Computed values

CaInZn3 (Cmme) / r2SCAN / avg. Bader charge (Ca) 1.40 e / avg. Bader charge (Zn) -0.37 e / avg. Bader charge (In) -0.28 e
Cs2SbAs2 (Fmmm) / r2SCAN+rVV10 / avg. Bader charge (Cs) 0.74 e / avg. Bader charge (Sb) -0.27 e / avg. Bader charge (As) -0.60 e
Ba3Fe3N5 (P-1) / r2SCAN / avg. Bader charge (Ba) 1.36 e / avg. Bader charge (Fe) 1.12 e / avg. Bader charge (N) -1.49 e
AlInScY (P4mm) / r2SCAN / avg. Bader charge (Y) 1.33 e / avg. Bader charge (Sc) 1.32 e / avg. Bader charge (In) -1.30 e / avg. Bader charge (Al) -1.35 e
Ag2AlCaS4 (I-42m) / r2SCAN / avg. Bader charge (Ag) 0.48 e / avg. Bader charge (Ca) 1.57 e / avg. Bader charge (Al) 2.34 e / avg. Bader charge (S) -1.22 e
Cl6CsGeY (P312) / r2SCAN+rVV10 / avg. Bader charge (Cs) 0.90 e / avg. Bader charge (Y) 2.18 e / avg. Bader charge (Ge) 1.20 e / avg. Bader charge (Cl) -0.71 e
SrCu2Au3 (P6/mmm) / r2SCAN / avg. Bader charge (Sr) 1.47 e / avg. Bader charge (Cu) 0.13 e / avg. Bader charge (Au) -0.58 e
Cu5O13TlV3 (P-1) / r2SCAN+U / avg. Bader charge (Tl) 0.84 e / avg. Bader charge (Cu) 1.28 e / avg. Bader charge (V) 2.27 e / avg. Bader charge (O) -1.08 e